Simulation summary

NaHSe in P21/m | optB86b-vdW | average electron effective mass: 0.27 m₀
BaNb6O16 in Amm2 | DFT-PBEsol | mean atomic volume: 13 Å³/atom
PtCo in P-3m1, +0.5% biaxial strain in the (0001) plane | LAK | net spin moment: 1.2 μ_B/atom [measured: unstrained PtCo (tetragonal, P4/mmm): saturation moment per atom 1.18 μB]
Sn<sub>3</sub>Nb<sub>2</sub>S<sub>2</sub>Se<sub>8</sub> in P3m1 | PET-OMat-S (machine-learned potential) (remark: doubtful: it includes the strain energy of another functional's geometry) | formation enthalpy: -0.5 eV/atom